Within HSE06, Na6Sn2(BO3)4(SO4) (space group Fd-3) is found to have a calculated least direct gap of 5.58 eV and a calculated band gap with spin-orbit coupling of 5.55 eV. ZnNiPt3O8 (space group R-3m, no. 166) was studied in r²SCAN+U, where its calculated least direct gap equals 2.36 eV. Within r²SCAN, CoPO4 (space group Cmcm) (no spin) is found to have a calculated least direct gap of 1.01 eV. Within r²SCAN+U, Ni2GeO4 (space group Pnma, no. 62) is found to have a calculated least direct gap of 3.01 eV. BeB2N2 (space group R-3m, no. 166) was studied in r²SCAN, where its calculated least direct gap equals 5.58 eV. Mn3AlI7 (space group R-3, no. 148) was studied in r²SCAN+U+rVV10, where its calculated least direct gap equals 2.10 eV and its calculated band gap with spin-orbit coupling equals 1.90 eV. Ag14Sb12O37 (space group P1, no. 1) was studied in HSE06, where its calculated least direct gap equals 1.04 eV. Cs3K2Mg4F13 (space group I4/mmm, no. 139) was studied in HSE06, where its calculated least direct gap equals 8.81 eV. Within HSE06, Zn4Sb2O9 (space group P-3c1, no. 165) is found to have a calculated least direct gap of 3.33 eV and a calculated band gap with spin-orbit coupling of 3.06 eV. Within HSE06, MgNiSiO4 (space group Imma, no. 74) is found to have a calculated least direct gap of 5.23 eV, a density of 4.46 g/cm³ and an energy above competing phases of 45 meV/atom. Ca(HSO4)2 (space group P-1, no. 2) was studied in HSE06, where its calculated least direct gap equals 7.89 eV. B5C2N5 (space group Pmma, no. 51) was studied in HSE06, where its calculated least direct gap equals 2.42 eV. ordered Mg0.5Cd0.5Te0.5Se0.5 (space group R3m, no. 160) was studied in HSE06, where its calculated least direct gap equals 1.83 eV. BaSe3S4 (space group P3, no. 143) was studied in HSE06, where its calculated least direct gap equals 2.12 eV. CdCoS2 (space group R-3m, no. 166) was studied in HSE06, where its calculated least direct gap equals 1.49 eV and its calculated band gap with spin-orbit coupling equals 1.49 eV. fergusonite TmNbO4 was studied in HSE06 (remark: 4f levels left out), where its calculated least direct gap equals 5.38 eV and its calculated band gap with spin-orbit coupling equals 5.21 eV.